Relaxed structures from a DFT study of Mg on Si's site next to interstitial H in Si3N4 (P63/m)

They can include metastable forms and reference structures, such as a clean host or a free molecule. Learned potentials proposed many of the starting structures, and made any amorphous part.

A periodic cell (HMgN96Si71, net moment 1 μB), relaxed in HSE06:
169
Lattice="0 -13.1593 0 11.3963 -6.5797 0 -3.7988 6.5797 11.6104" pbc="T T T"
N -0.001 -8.761 0.639
N 8.614 -15.347 0.743
Si 5.374 -14.684 0.749
Si 9.994 -14.264 0.746
N 5.215 -12.96 0.737
N 1.38 -11.196 0.714
Si -0.204 -10.485 0.712
Si 7.382 -10.462 0.742
N 4.836 -8.769 0.727
N 7.589 -8.75 0.727
Si 1.601 -8.084 0.714
Si 9.187 -8.1 0.731
Si 6.215 -7.722 0.717
N 1.418 -6.369 0.728
N 9.003 -6.373 0.728
N 5.171 -4.613 0.717
Si 3.581 -3.922 0.722
N 1.015 -2.162 0.735
N 3.794 -2.21 0.747
Si 2.426 -1.168 0.744
N 8.976 -11.091 0.769
N 10.381 -17.557 2.163
Si 7.809 -15.833 2.197
N 6.223 -15.13 2.192
N 2.394 -13.364 2.183
N 9.971 -13.362 2.229
Si 5.18 -12.004 2.184
Si 2.207 -11.643 2.176
Si 9.798 -11.634 2.188
N 3.795 -10.97 2.171
N 6.572 -10.975 2.19
Si 4.008 -9.259 2.167
N 2.421 -8.553 2.164
N 10.025 -8.538 2.183
N 6.18 -6.779 2.159
Si 1.375 -5.425 2.178
Si 8.977 -5.422 2.174
Si 6.003 -5.057 2.173
N -0.002 -4.387 2.185
N 2.777 -4.407 2.176
N 7.595 -4.388 2.178
Si 0.206 -2.673 2.179
N 8.617 -15.343 3.647
Si 5.389 -14.675 3.64
Si 10.009 -14.312 3.65
N 5.211 -12.949 3.635
N 1.369 -11.187 3.622
N 8.967 -11.185 3.648
Si -0.214 -10.485 3.621
Si 7.386 -10.482 3.64
N -0.003 -8.771 3.604
N 4.813 -8.759 3.611
N 7.595 -8.767 3.644
Si 1.588 -8.098 3.615
Si 9.187 -8.094 3.63
Si 6.209 -7.73 3.603
N 1.411 -6.376 3.627
N 9.009 -6.371 3.623
N 5.169 -4.599 3.615
Si 3.586 -3.902 3.624
N 1.015 -2.172 3.628
N 3.797 -2.187 3.636
Si 2.416 -1.152 3.633
N 6.171 -6.782 5.026
Si 5.179 -12 5.084
Si 2.206 -11.636 5.073
N 3.796 -10.966 5.073
N 6.581 -10.974 5.098
Si 4.009 -9.252 5.061
N 2.42 -8.556 5.064
N -1.403 -6.786 5.097
Si 1.381 -5.426 5.076
Si 8.972 -5.425 5.074
Si -1.591 -5.064 5.088
Si 5.997 -5.055 5.072
N -0.002 -4.39 5.084
N 2.773 -4.397 5.073
N 7.594 -4.389 5.081
Si 0.211 -2.677 5.076
Si 7.803 -2.677 5.092
N -1.376 -1.97 5.083
N 6.229 -1.956 5.086
N 2.381 -0.197 5.077
N -1.02 2.17 5.07
N 8.614 -15.325 6.536
N 5.204 -12.952 6.531
N 1.372 -11.194 6.528
Si -0.218 -10.503 6.527
Si 7.395 -10.484 6.548
N -0.005 -8.792 6.508
N 4.813 -8.765 6.513
Si 1.574 -8.105 6.508
Si 9.2 -8.085 6.534
Si -1.374 -7.749 6.53
Si 6.195 -7.684 6.509
N 1.417 -6.381 6.523
N 9.017 -6.369 6.524
N 5.177 -4.511 6.492
Si 3.582 -3.881 6.519
N 1.037 -2.187 6.518
N 3.791 -2.169 6.535
Si 5.388 -1.519 6.534
Si 2.417 -1.141 6.525
N 8.978 -11.195 6.551
N 7.598 -8.76 6.613
N 6.176 -6.66 7.795
Si 3.961 -9.271 7.928
Si 6.002 -5.019 7.944
Si 5.173 -12.018 7.983
N 3.799 -10.975 7.983
N 6.584 -11.002 7.995
N 2.39 -8.563 7.96
N -1.359 -6.813 7.976
Si 1.406 -5.441 7.98
Si -1.553 -5.103 7.974
N 0.022 -4.404 7.982
N 2.793 -4.406 7.978
N 7.604 -4.348 7.99
Si 0.253 -2.696 7.969
Si 7.812 -2.649 7.991
N -1.307 -1.946 7.961
N 6.228 -1.947 7.986
N 2.38 -0.203 7.981
Si -2.452 1.159 7.975
Si 2.199 1.514 7.979
N -1.024 2.154 7.98
Si 7.453 -10.639 9.435
N 7.82 -8.953 9.432
N -0.008 -8.793 9.434
N 4.627 -8.663 9.433
Si 1.572 -8.124 9.434
Si -1.368 -7.738 9.441
H 4.291 -7.693 9.434
Mg 6.411 -7.619 9.433
N 1.443 -6.393 9.435
N -2.392 -4.766 9.437
N 5.187 -4.582 9.435
Si 3.605 -3.907 9.435
N 1.042 -2.196 9.428
N 3.801 -2.189 9.435
Si -2.074 -1.508 9.43
Si 5.39 -1.522 9.437
Si 2.427 -1.155 9.427
N -2.428 0.186 9.431
N 5.198 0.204 9.435
N 1.371 1.971 9.429
Si -0.223 2.655 9.43
N -2.784 4.442 9.44
Si 5.173 -12.018 10.887
N 3.799 -10.975 10.88
N 6.585 -11.004 10.875
Si 3.962 -9.272 10.939
N 2.392 -8.563 10.907
N -1.36 -6.813 10.906
Si 1.406 -5.441 10.89
Si -1.554 -5.104 10.9
Si 6.002 -5.018 10.927
N 0.021 -4.405 10.884
N 2.793 -4.406 10.893
N 7.604 -4.347 10.883
Si 0.253 -2.697 10.887
Si 7.813 -2.648 10.888
N -1.308 -1.946 10.898
N 6.228 -1.948 10.889
N 2.38 -0.204 10.873
Si -2.452 1.16 10.888
Si 2.199 1.514 10.878
N -1.024 2.155 10.88
N 6.175 -6.659 11.071

A periodic cell (HMgN96Si71, charge -1), relaxed in HSE06:
169
Lattice="0 -13.1593 0 11.3963 -6.5797 0 -3.7988 6.5797 11.6104" pbc="T T T"
N 8.616 -15.342 0.735
Si 5.386 -14.687 0.735
N 5.213 -12.959 0.732
N 1.376 -11.194 0.724
Si -0.21 -10.479 0.726
Si 7.383 -10.463 0.736
N -0.003 -8.767 0.698
N 4.821 -8.764 0.725
N 7.585 -8.751 0.722
Si 1.585 -8.091 0.725
Si 9.184 -8.098 0.727
Si 6.207 -7.724 0.712
N 1.438 -6.368 0.731
N 9.007 -6.376 0.731
N 5.158 -4.619 0.722
Si 3.58 -3.913 0.724
N 1.016 -2.15 0.734
N 3.796 -2.201 0.749
Si 2.43 -1.158 0.742
Si 10.003 -14.275 0.761
N 8.978 -11.087 0.769
N 10.378 -17.564 2.175
Si 7.814 -15.831 2.178
N 6.224 -15.131 2.187
N 2.396 -13.36 2.186
N 9.969 -13.36 2.243
Si 5.177 -12.007 2.177
Si 2.206 -11.639 2.179
Si 9.8 -11.638 2.187
N 3.795 -10.97 2.171
N 6.572 -10.979 2.182
Si 4.004 -9.258 2.173
N 2.42 -8.554 2.173
N 10.026 -8.54 2.178
N 6.176 -6.779 2.155
Si 1.38 -5.426 2.179
Si 8.973 -5.424 2.175
Si 6.002 -5.054 2.17
N 0 -4.387 2.182
N 2.773 -4.398 2.18
N 7.594 -4.388 2.19
Si 0.209 -2.673 2.174
N 8.614 -15.343 3.643
Si 5.391 -14.679 3.633
N 5.207 -12.954 3.628
N 1.367 -11.188 3.626
N 8.97 -11.179 3.647
Si -0.217 -10.482 3.626
Si 7.386 -10.483 3.629
N -0.004 -8.77 3.627
N 4.813 -8.762 3.616
N 7.593 -8.769 3.626
Si 1.587 -8.101 3.625
Si 9.186 -8.096 3.622
Si 6.206 -7.732 3.596
N 1.415 -6.376 3.629
N 9.007 -6.374 3.626
N 5.168 -4.598 3.616
Si 3.585 -3.901 3.626
N 1.02 -2.172 3.624
N 3.798 -2.187 3.638
Si 2.42 -1.15 3.632
Si 10.007 -14.313 3.657
N 6.168 -6.78 5.015
Si 5.172 -12.006 5.078
Si 2.204 -11.634 5.077
N 3.795 -10.967 5.063
N 6.579 -10.988 5.079
Si 4.011 -9.251 5.079
N 2.421 -8.555 5.071
N -1.405 -6.781 5.101
Si 1.383 -5.429 5.079
Si 8.973 -5.423 5.075
Si -1.588 -5.061 5.087
Si 5.998 -5.056 5.072
N 0.002 -4.39 5.08
N 2.775 -4.399 5.076
N 7.594 -4.389 5.085
Si 0.217 -2.678 5.071
Si 7.805 -2.676 5.089
N -1.368 -1.969 5.069
N 6.227 -1.961 5.082
N 2.383 -0.198 5.078
N -1.025 2.179 5.073
N 8.613 -15.316 6.534
N 5.206 -12.956 6.524
N 1.359 -11.201 6.524
N 8.98 -11.19 6.544
Si -0.22 -10.493 6.53
Si 7.389 -10.499 6.524
N -0.005 -8.782 6.517
N 4.816 -8.763 6.522
N 7.6 -8.768 6.544
Si 1.585 -8.108 6.524
Si 9.208 -8.081 6.514
Si -1.373 -7.739 6.537
Si 6.191 -7.687 6.494
N 1.415 -6.38 6.527
N 9.032 -6.366 6.522
N 5.178 -4.526 6.498
Si 3.586 -3.887 6.523
N 1.033 -2.187 6.516
N 3.792 -2.174 6.532
Si 5.389 -1.519 6.531
Si 2.416 -1.145 6.526
N 6.259 -6.667 7.785
N 3.783 -10.993 7.935
Si 6.023 -5.035 7.944
Si 5.165 -12.007 7.976
N 6.596 -11.016 7.979
Si 3.998 -9.265 7.996
N 2.399 -8.571 7.963
N -1.371 -6.796 7.983
Si 1.399 -5.437 7.983
Si -1.568 -5.083 7.985
N 0.014 -4.395 7.98
N 2.792 -4.406 7.98
N 7.614 -4.341 7.99
Si 0.235 -2.684 7.969
Si 7.816 -2.643 7.991
N -1.324 -1.937 7.959
N 6.228 -1.948 7.985
N 2.37 -0.213 7.981
Si -2.443 1.161 7.979
Si 2.2 1.513 7.975
N -1.024 2.171 7.982
H 7.587 -8.772 8.283
N 7.744 -8.887 9.304
Si 7.416 -10.585 9.442
N 4.708 -8.856 9.435
N 0.006 -8.781 9.436
Si 1.606 -8.118 9.435
Si -1.356 -7.731 9.442
N 1.429 -6.385 9.434
N -2.407 -4.709 9.445
N 5.196 -4.604 9.436
Si 3.614 -3.918 9.434
N 1.025 -2.191 9.43
N 3.801 -2.195 9.432
Si -2.119 -1.503 9.435
Si 5.387 -1.512 9.434
Si 2.419 -1.161 9.427
N -2.388 0.204 9.435
N 5.197 0.21 9.433
N 1.369 1.963 9.429
Si -0.215 2.667 9.433
N -2.779 4.455 9.437
Mg 6.169 -7.608 9.474
Si 5.166 -12.007 10.89
N 3.783 -10.995 10.929
N 6.593 -11.011 10.89
Si 3.998 -9.267 10.875
N 2.399 -8.571 10.906
N -1.369 -6.799 10.905
Si 1.401 -5.438 10.886
Si -1.568 -5.087 10.9
Si 6.022 -5.016 10.935
N 0.015 -4.4 10.886
N 2.793 -4.406 10.89
N 7.616 -4.332 10.884
Si 0.228 -2.691 10.885
Si 7.818 -2.636 10.884
N -1.349 -1.97 10.895
N 6.227 -1.947 10.885
N 2.368 -0.212 10.871
Si -2.446 1.163 10.89
Si 2.2 1.513 10.883
N -1.025 2.173 10.883
N 6.257 -6.639 11.113

A periodic cell (HMgN96Si71, charge -3), relaxed in HSE06:
169
Lattice="0 -13.1593 0 11.3963 -6.5797 0 -3.7988 6.5797 11.6104" pbc="T T T"
Si 1.509 -8.042 0.534
N 8.586 -15.354 0.737
Si 5.39 -14.696 0.736
N 5.235 -12.971 0.739
N 1.37 -11.219 0.716
Si -0.221 -10.495 0.717
Si 7.394 -10.472 0.739
N 4.873 -8.813 0.73
N 7.601 -8.761 0.716
Si 9.192 -8.102 0.732
Si 6.217 -7.741 0.713
N 8.989 -6.387 0.732
N 5.153 -4.628 0.721
Si 3.578 -3.909 0.725
N 1.016 -2.155 0.74
Si 2.431 -1.161 0.744
Si 9.985 -14.302 0.76
N 8.991 -11.089 0.769
N -0.054 -8.809 0.825
N 1.498 -6.301 0.762
N 3.8 -2.2 0.758
Si 3.963 -9.235 2.144
N 2.395 -8.53 2.106
N 10.377 -17.604 2.179
Si 7.807 -15.845 2.18
N 6.218 -15.144 2.194
N 2.399 -13.362 2.189
N 9.95 -13.36 2.239
Si 5.176 -11.999 2.175
Si 2.204 -11.635 2.168
Si 9.805 -11.639 2.191
N 3.792 -10.967 2.165
N 6.585 -10.995 2.185
N 10.027 -8.534 2.191
N 6.171 -6.786 2.151
Si 1.401 -5.404 2.192
Si 8.968 -5.441 2.179
Si 5.997 -5.065 2.17
N 0.003 -4.381 2.199
N 2.78 -4.358 2.198
N 7.588 -4.401 2.194
Si 0.207 -2.671 2.185
N 8.614 -15.348 3.641
Si 5.394 -14.671 3.636
N 5.209 -12.949 3.626
N 1.365 -11.191 3.621
N 8.973 -11.173 3.65
Si -0.22 -10.48 3.614
Si 7.384 -10.488 3.639
N -0.005 -8.77 3.643
N 4.798 -8.763 3.599
N 7.585 -8.774 3.604
Si 1.593 -8.099 3.566
Si 9.178 -8.105 3.646
Si 6.195 -7.741 3.595
N 1.416 -6.368 3.631
N 8.992 -6.384 3.632
N 5.169 -4.599 3.617
Si 3.594 -3.889 3.637
N 1.016 -2.167 3.635
Si 2.416 -1.148 3.637
Si 10.011 -14.314 3.651
N 3.802 -2.176 3.655
N 2.42 -8.55 5.042
N 6.156 -6.785 5.013
Si 5.176 -12.002 5.081
Si 2.205 -11.633 5.071
N 3.794 -10.967 5.057
N 6.583 -10.994 5.088
Si 4.008 -9.247 5.066
N -1.41 -6.777 5.096
Si 1.382 -5.426 5.078
Si 8.975 -5.432 5.078
Si -1.593 -5.053 5.096
Si 6 -5.065 5.074
N 0.001 -4.386 5.084
N 2.779 -4.397 5.08
N 7.595 -4.391 5.08
Si 0.203 -2.67 5.087
Si 7.808 -2.68 5.088
N -1.376 -1.966 5.093
N 6.231 -1.959 5.083
N 2.378 -0.199 5.082
N -1.025 2.178 5.065
N 8.617 -15.312 6.529
N 5.184 -12.967 6.516
N 1.361 -11.201 6.518
N 8.977 -11.189 6.549
Si -0.213 -10.48 6.513
N 0.003 -8.772 6.498
N 4.814 -8.769 6.511
N 7.596 -8.764 6.476
Si 1.592 -8.104 6.499
Si -1.366 -7.735 6.53
Si 6.211 -7.704 6.502
N 1.421 -6.376 6.524
N 9.032 -6.363 6.519
N 5.186 -4.515 6.495
Si 3.59 -3.892 6.528
N 1.028 -2.19 6.526
N 3.789 -2.178 6.537
Si 5.385 -1.522 6.532
Si 2.406 -1.152 6.531
Si 7.385 -10.471 6.554
Si 9.192 -8.095 6.581
N 6.227 -6.667 7.78
N 3.78 -11 7.931
N 2.397 -8.583 7.942
Si 6.03 -5.042 7.945
Si 5.165 -12.017 7.973
N 6.587 -11.06 7.971
Si 4.003 -9.269 7.987
N -1.357 -6.801 7.976
Si 1.397 -5.431 7.982
Si -1.572 -5.08 7.992
N 0.015 -4.393 7.981
N 2.805 -4.42 7.98
N 7.618 -4.337 7.974
Si 0.196 -2.662 7.99
Si 7.82 -2.645 7.988
N -1.331 -1.912 8.008
N 6.235 -1.94 7.983
N 2.367 -0.217 7.982
Si -2.416 1.174 7.965
Si 2.2 1.509 7.972
N -1.016 2.213 7.96
N 7.756 -8.957 9.293
Si 7.43 -10.54 9.419
N 0.012 -8.777 9.427
N 4.69 -8.845 9.428
Si 1.613 -8.126 9.419
Si -1.353 -7.73 9.44
Mg 6.273 -7.703 9.434
N 1.453 -6.397 9.424
N -2.414 -4.768 9.445
N 5.208 -4.593 9.434
Si 3.624 -3.925 9.434
N 1.082 -2.242 9.421
N 3.816 -2.203 9.433
Si 5.395 -1.515 9.438
Si 2.429 -1.176 9.425
N 5.174 0.197 9.432
N -2.321 0.262 9.394
N 1.364 1.955 9.426
Si -0.216 2.673 9.425
N -2.776 4.45 9.438
Si -2.245 -1.507 9.571
Si 5.17 -12.012 10.887
N 3.777 -11.003 10.924
N 6.591 -11.043 10.882
Si 3.995 -9.272 10.865
N 2.39 -8.584 10.901
N -1.357 -6.813 10.908
Si 1.424 -5.467 10.884
Si -1.564 -5.091 10.89
Si 6.021 -5.049 10.929
N 0.045 -4.45 10.885
N 2.812 -4.426 10.891
N 7.609 -4.346 10.885
Si 0.289 -2.743 10.88
Si 7.82 -2.654 10.886
N -1.232 -2.045 10.889
N 6.24 -1.94 10.889
H -3.093 -1.012 10.872
N 2.368 -0.223 10.871
Si -2.431 1.154 10.878
Si 2.197 1.501 10.881
N -1.026 2.207 10.879
N 6.186 -6.679 11.093

A periodic cell (HMgN96Si71, net moment 1 μB), relaxed in DD-r2SCAN (24.8% exact exchange):
169
Lattice="0 -13.1054 0 11.3496 -6.5527 0 -3.7832 6.5527 11.5686" pbc="T T T"
N -0.004 -8.725 0.64
N 8.574 -15.285 0.741
Si 5.349 -14.62 0.746
Si 9.95 -14.209 0.744
N 5.19 -12.903 0.733
N 1.372 -11.15 0.712
Si -0.204 -10.439 0.711
Si 7.352 -10.419 0.739
N 4.81 -8.733 0.724
N 7.555 -8.714 0.724
Si 9.145 -8.063 0.728
Si 1.588 -8.048 0.713
Si 6.185 -7.692 0.714
N 1.409 -6.34 0.725
N 8.963 -6.343 0.725
N 5.149 -4.594 0.715
Si 3.566 -3.905 0.72
N 1.006 -2.153 0.732
N 3.776 -2.2 0.743
Si 2.411 -1.164 0.741
N 8.938 -11.047 0.766
N 10.337 -17.483 2.156
Si 7.771 -15.767 2.189
N 6.193 -15.065 2.183
N 2.381 -13.31 2.175
N 9.927 -13.308 2.221
Si 5.157 -11.951 2.175
Si 2.195 -11.596 2.168
Si 9.755 -11.589 2.181
N 3.776 -10.924 2.163
N 6.544 -10.928 2.181
Si 3.986 -9.219 2.159
N 2.406 -8.516 2.156
N 9.978 -8.501 2.175
N 6.152 -6.752 2.151
Si 1.368 -5.399 2.171
Si 8.939 -5.397 2.167
Si 5.977 -5.038 2.165
N -0.005 -4.368 2.177
N 2.764 -4.386 2.168
N 7.561 -4.369 2.17
Si 0.2 -2.661 2.171
N 8.576 -15.281 3.634
Si 5.363 -14.611 3.626
Si 9.963 -14.255 3.637
N 5.186 -12.893 3.622
N 1.363 -11.142 3.609
N 8.929 -11.139 3.635
Si -0.214 -10.441 3.609
Si 7.356 -10.439 3.626
N -0.006 -8.734 3.594
N 4.789 -8.724 3.598
N 7.56 -8.73 3.629
Si 1.577 -8.062 3.603
Si 9.145 -8.057 3.617
Si 6.179 -7.7 3.59
N 1.402 -6.347 3.614
N 8.969 -6.342 3.61
N 5.147 -4.581 3.602
Si 3.571 -3.886 3.611
N 1.006 -2.163 3.615
N 3.778 -2.177 3.623
Si 2.401 -1.148 3.619
Si 3.987 -9.213 5.043
N 2.405 -8.518 5.046
N 6.143 -6.756 5.009
Si 5.157 -11.948 5.065
Si 2.194 -11.59 5.055
N 3.777 -10.92 5.055
N 6.553 -10.926 5.078
N -1.4 -6.759 5.078
Si 1.374 -5.4 5.058
Si 8.934 -5.399 5.056
Si -1.587 -5.044 5.07
Si 5.971 -5.036 5.054
N -0.005 -4.37 5.066
N 2.76 -4.377 5.055
N 7.56 -4.37 5.062
Si 0.204 -2.664 5.057
Si 7.766 -2.664 5.074
N -1.376 -1.96 5.064
N 6.198 -1.946 5.067
N 2.369 -0.198 5.058
N -1.017 2.164 5.053
N 8.573 -15.263 6.512
N 5.179 -12.895 6.507
N 1.365 -11.148 6.504
N 8.94 -11.149 6.527
Si -0.217 -10.459 6.504
Si 7.364 -10.439 6.522
N -0.008 -8.754 6.487
N 4.789 -8.73 6.49
Si 1.564 -8.068 6.485
Si 9.156 -8.048 6.51
Si -1.373 -7.718 6.506
Si 6.167 -7.656 6.485
N 1.408 -6.352 6.5
N 8.976 -6.34 6.501
N 5.154 -4.494 6.469
Si 3.568 -3.865 6.495
N 1.027 -2.178 6.494
N 3.772 -2.16 6.511
Si 5.362 -1.509 6.51
Si 2.402 -1.138 6.501
N 7.564 -8.724 6.587
N 6.148 -6.635 7.767
Si 3.94 -9.232 7.9
N 2.377 -8.526 7.932
N -1.358 -6.786 7.947
Si -1.55 -5.084 7.945
Si 5.975 -5 7.915
N 2.78 -4.385 7.95
Si 0.246 -2.684 7.94
N -1.309 -1.937 7.932
Si -2.443 1.159 7.945
Si 5.15 -11.965 7.953
N 6.556 -10.954 7.965
N 3.78 -10.929 7.955
Si 1.399 -5.415 7.951
N 0.018 -4.385 7.953
N 7.569 -4.329 7.961
Si 7.774 -2.637 7.962
N 6.197 -1.937 7.957
N 2.367 -0.204 7.952
Si 2.188 1.506 7.951
N -1.02 2.148 7.952
Si 7.419 -10.601 9.401
N 7.784 -8.915 9.397
N -0.01 -8.756 9.4
N 4.606 -8.632 9.4
Si 1.562 -8.086 9.4
Si -1.368 -7.708 9.406
H 4.277 -7.664 9.4
Mg 6.374 -7.587 9.399
N 1.433 -6.363 9.401
N -2.384 -4.744 9.403
N 5.164 -4.564 9.401
Si 3.589 -3.89 9.401
N 1.031 -2.186 9.394
N 3.782 -2.179 9.4
Si -2.065 -1.494 9.395
Si 5.364 -1.511 9.403
Si 2.411 -1.151 9.393
N -2.421 0.19 9.397
N 5.174 0.207 9.401
N 1.365 1.962 9.395
Si -0.222 2.645 9.396
N -2.777 4.423 9.405
Si 5.15 -11.966 10.848
N 6.556 -10.955 10.837
N 3.78 -10.929 10.841
N 0.018 -4.385 10.844
N 7.57 -4.328 10.844
Si 0.245 -2.684 10.848
Si 7.775 -2.636 10.848
N 6.197 -1.938 10.85
N 2.368 -0.204 10.834
Si -2.443 1.159 10.85
Si 2.188 1.506 10.839
N -1.021 2.149 10.841
Si 3.941 -9.233 10.9
N 2.378 -8.525 10.867
N -1.358 -6.786 10.866
Si 1.399 -5.415 10.85
Si -1.55 -5.084 10.861
Si 5.976 -5 10.887
N 2.78 -4.385 10.853
N -1.31 -1.937 10.859
N 6.147 -6.634 11.032

A periodic cell (HMgN96Si71, charge -1), relaxed in DD-r2SCAN (24.8% exact exchange):
169
Lattice="0 -13.1054 0 11.3496 -6.5527 0 -3.7832 6.5527 11.5686" pbc="T T T"
N 8.58 -15.282 0.733
Si 5.365 -14.626 0.732
N 5.193 -12.905 0.728
N 1.374 -11.15 0.722
Si -0.206 -10.438 0.723
Si 7.357 -10.422 0.733
N -0.001 -8.733 0.697
N 4.8 -8.731 0.722
N 7.556 -8.716 0.719
Si 1.579 -8.056 0.722
Si 9.147 -8.063 0.724
Si 6.181 -7.696 0.709
N 1.432 -6.341 0.728
N 8.971 -6.349 0.728
N 5.141 -4.602 0.72
Si 3.569 -3.898 0.721
N 3.782 -2.193 0.746
N 1.011 -2.144 0.731
Si 2.419 -1.156 0.739
Si 9.961 -14.22 0.757
N 8.945 -11.045 0.766
N 6.152 -6.755 2.147
N 10.339 -17.492 2.167
Si 7.78 -15.767 2.171
N 6.197 -15.069 2.179
N 2.387 -13.309 2.178
N 9.929 -13.309 2.234
Si 5.159 -11.957 2.169
Si 2.199 -11.595 2.171
Si 9.762 -11.594 2.179
N 3.781 -10.926 2.163
N 6.549 -10.934 2.174
Si 3.986 -9.22 2.164
N 2.41 -8.518 2.165
N 9.983 -8.505 2.17
Si 1.377 -5.402 2.171
Si 8.939 -5.4 2.168
Si 5.98 -5.038 2.163
N 0.002 -4.37 2.174
N 2.765 -4.379 2.172
N 7.564 -4.371 2.182
Si 0.207 -2.662 2.166
N 8.578 -15.282 3.63
Si 5.369 -14.617 3.62
Si 9.965 -14.258 3.643
N 5.186 -12.9 3.615
N 1.364 -11.144 3.612
N 8.937 -11.135 3.633
Si -0.212 -10.44 3.613
Si 7.36 -10.442 3.616
N -0.003 -8.735 3.614
N 4.792 -8.729 3.603
N 7.564 -8.734 3.612
Si 1.581 -8.066 3.611
Si 9.148 -8.061 3.609
Si 6.18 -7.704 3.584
N 1.41 -6.349 3.616
N 8.971 -6.346 3.613
N 5.15 -4.582 3.603
Si 3.575 -3.887 3.613
N 1.015 -2.166 3.611
N 3.783 -2.179 3.624
Si 2.409 -1.149 3.619
N 3.78 -10.923 5.044
N 6.144 -6.755 4.997
Si 5.153 -11.956 5.059
Si 2.197 -11.59 5.058
N 6.555 -10.943 5.06
Si 3.993 -9.214 5.06
N 2.41 -8.52 5.052
N -1.398 -6.757 5.082
Si 1.381 -5.405 5.061
Si 8.939 -5.399 5.057
Si -1.58 -5.044 5.068
Si 5.975 -5.039 5.053
N 0.003 -4.373 5.061
N 2.767 -4.38 5.058
N 7.564 -4.372 5.066
Si 0.214 -2.667 5.053
Si 7.772 -2.665 5.07
N -1.363 -1.961 5.051
N 6.201 -1.953 5.064
N 2.374 -0.201 5.059
N -1.018 2.17 5.055
N 8.577 -15.256 6.51
N 5.186 -12.901 6.5
N 1.357 -11.156 6.501
N 8.946 -11.146 6.52
Si -0.215 -10.451 6.506
Si 7.362 -10.457 6.5
N -0.004 -8.746 6.494
N 4.795 -8.73 6.498
N 7.57 -8.733 6.519
Si 1.579 -8.073 6.501
Si 9.169 -8.047 6.491
Si -1.368 -7.71 6.513
Si 6.165 -7.66 6.471
N 1.41 -6.352 6.503
N 8.995 -6.338 6.498
N 5.16 -4.511 6.475
Si 3.576 -3.873 6.5
N 1.027 -2.18 6.493
N 3.778 -2.167 6.509
Si 5.367 -1.511 6.508
Si 2.406 -1.144 6.503
N 6.233 -6.644 7.757
Si 5.147 -11.957 7.947
N 3.769 -10.949 7.907
N 2.389 -8.535 7.934
Si 6 -5.018 7.916
Si 0.232 -2.674 7.94
N -1.321 -1.93 7.931
Si 2.194 1.503 7.946
N 6.571 -10.97 7.95
Si 3.981 -9.227 7.967
N -1.365 -6.771 7.954
Si 1.396 -5.413 7.954
Si -1.56 -5.065 7.956
N 0.015 -4.378 7.952
N 2.784 -4.387 7.951
N 7.584 -4.324 7.961
Si 7.782 -2.633 7.962
N 6.201 -1.939 7.956
N 2.361 -0.215 7.952
Si -2.429 1.158 7.95
N -1.016 2.163 7.953
H 7.55 -8.732 8.264
N 7.712 -8.85 9.276
Si 7.388 -10.543 9.408
N 4.688 -8.823 9.401
N 0.007 -8.745 9.402
Si 1.599 -8.083 9.4
Si -1.351 -7.702 9.408
Mg 6.141 -7.579 9.439
N 1.424 -6.358 9.4
N -2.394 -4.689 9.411
N 5.178 -4.586 9.402
Si 3.602 -3.903 9.4
N 1.02 -2.185 9.396
N 3.786 -2.187 9.398
Si -2.112 -1.495 9.402
Si 5.365 -1.504 9.4
Si 2.409 -1.16 9.393
N -2.378 0.205 9.401
N 5.176 0.211 9.399
N 1.366 1.953 9.395
Si -0.21 2.655 9.399
N -2.768 4.433 9.403
Si 3.981 -9.23 10.836
Si 1.398 -5.415 10.847
N 0.016 -4.383 10.846
N 7.586 -4.316 10.845
Si 0.226 -2.68 10.846
Si 7.784 -2.626 10.845
N 6.2 -1.938 10.846
N 2.359 -0.214 10.832
Si 2.193 1.504 10.844
N -1.017 2.165 10.843
Si 5.147 -11.957 10.851
N 3.769 -10.951 10.888
N 6.568 -10.965 10.851
N 2.389 -8.536 10.866
N -1.363 -6.774 10.865
Si -1.56 -5.069 10.86
Si 5.999 -4.999 10.895
N 2.784 -4.388 10.85
N -1.345 -1.962 10.855
Si -2.432 1.16 10.85
N 6.229 -6.615 11.073
